gaseous Zn(SMe)2, name: bis(methanethiolato)zinc / ωB97X-D3(BJ) / charge on the Zn atom from Hirshfeld population analysis (HPA) 0.46 e / Hirshfeld charge on each methanethiolato ligand -0.23 e
gaseous Zn(iBu)⁻, singlet, anion of: isobutylzinc / ωB97X-D3(BJ) / charge on the Zn atom from Hirshfeld population analysis (HPA) -0.44 e / Hirshfeld charge on the isobutyl ligand -0.56 e
gaseous ZnMe(SMe)⁺, doublet, cation of: (methanethiolato)(methyl)zinc / ωB97X-D3(BJ) / charge on the Zn atom from Hirshfeld population analysis (HPA) 0.60 e / q_Hirshfeld(CH₃) -0.07 e / Hirshfeld charge on the methanethiolato ligand 0.47 e / Zn Hirshfeld spin population 0.04 / Hirshfeld spin population on CH₃ -0.01 / Hirshfeld spin population on the methanethiolato ligand 0.97
gaseous ZnCl(NEtMe)⁻, doublet, anion of: chloro(ethylmethylamido)zinc / ωB97X-D3(BJ) / charge on the Zn atom from Hirshfeld population analysis (HPA) 0.04 e / charge on the Cl atom from Hirshfeld population analysis (HPA) -0.51 e / Hirshfeld partial charge on the ethylmethylamino group -0.53 e / Zn Hirshfeld spin population 0.80 / Cl Hirshfeld spin population 0.08 / spin population on the NMeEt fragment from Hirshfeld analysis 0.12
gaseous ZnCl(OCH2CF3), name: chloro(2,2,2-trifluoroethoxo)zinc / ωB97X-D3(BJ) / charge on the Zn atom from Hirshfeld population analysis (HPA) 0.59 e / charge on the Cl atom from Hirshfeld population analysis (HPA) -0.29 e / Hirshfeld charge on the 2,2,2-trifluoroethoxo ligand -0.31 e
gaseous ZnMe(NCO)⁻, doublet, anion of: (isocyanato)(methyl)zinc / ωB97X-D3(BJ) / charge on the Zn atom from Hirshfeld population analysis (HPA) 0.05 e / q_Hirshfeld(CH₃) -0.40 e / Hirshfeld charge on the isocyanato ligand -0.65 e / Zn Hirshfeld spin population 0.75 / Hirshfeld spin population on CH₃ 0.16 / Hirshfeld spin population on the isocyanato ligand 0.09
gaseous ZnH(NEtMe), name: (ethylmethylamido)hydridozinc / ωB97X-D3(BJ) / charge on the Zn atom from Hirshfeld population analysis (HPA) 0.42 e / Hirshfeld charge on the terminal H atom bonded to the central Zn -0.16 e / Hirshfeld partial charge on the ethylmethylamino group -0.25 e
gaseous Zn(OEt)2, name: diethoxozinc / ωB97X-D3(BJ) / charge on the Zn atom from Hirshfeld population analysis (HPA) 0.61 e / Hirshfeld charge on each ethoxo ligand -0.31 e
gaseous Zn(NHtBu)⁺, singlet, cation of: (tert-butylamido)zinc / ωB97X-D3(BJ) (remark: the ion is at best metastable) / charge on the Zn atom from Hirshfeld population analysis (HPA) 0.84 e / Hirshfeld charge on the tert-butylamido ligand 0.16 e
gaseous ZnMe(OAc)⁺, doublet, cation of: (acetato)(methyl)zinc / ωB97X-D3(BJ) / charge on the Zn atom from Hirshfeld population analysis (HPA) 0.79 e / q_Hirshfeld(CH₃) 0.33 e / Hirshfeld charge on the acetato ligand -0.12 e / Zn Hirshfeld spin population 0.20 / Hirshfeld spin population on CH₃ 0.72 / Hirshfeld spin population on the acetato ligand 0.08
gaseous ZnCl(OAc), name: (acetato)chlorozinc / ωB97X-D3(BJ) / charge on the Zn atom from Hirshfeld population analysis (HPA) 0.61 e / charge on the Cl atom from Hirshfeld population analysis (HPA) -0.31 e / Hirshfeld charge on the acetato ligand -0.30 e
gaseous ZnMe(NHMe)⁺, doublet, cation of: methyl(methylamido)zinc / ωB97X-D3(BJ) / charge on the Zn atom from Hirshfeld population analysis (HPA) 0.66 e / q_Hirshfeld(CH₃) -0.08 e / Hirshfeld charge on the methylamido ligand 0.41 e / Zn Hirshfeld spin population 0.04 / Hirshfeld spin population on CH₃ -0.01 / Hirshfeld spin population on the methylamido ligand 0.96